Computed values

Crystal, Symmetry, Case, Theory, Atomic volume [Å³/atom]
Pb2HfO4, I4/mmm, pressure: 12 GPa, DFT (r2SCAN), 14.4
Hf2PdNiSi4, Pm, -, PET-OMat-S (machine-learned potential), 15.7
Ba2Bi2S7, Imma, -, MACE-MPA-0 (machine-learned potential), 28.8
Sn6Se5S, P-62m, -, DFT-PBEsol, 26.1
Ge3Sn4, P-3m1, -, DFT (r2SCAN), 24.7
In2SeS, P-6m2, -, DFT (LDA), 26.4
Ba4Mg4AlGa3, I4mm, uniaxial [110] strain of +1.5%, DFT-PBEsol, 29.9
Pd5Au2Cu, I4/mmm, -, SevenNet-0 (machine-learned potential), 15.7
NbPb2, Fddd, -, SevenNet-l3i5 (machine-learned potential), 25.0
AlMo3, Immm, -, DFT (LDA), 14.9
MnFe5Ni2, P42/mmc, -, DFT (r2SCAN), 11.9
Ag5Au7Sb4O16, P2, -, DFT (r2SCAN), 14.6